- anti-K2NiF4-type Ba<sub>4</sub>As<sub>2</sub>O: r²SCAN+rVV10 (remark: without LO-TO splitting) highest zone-center phonon frequency 258 cm-1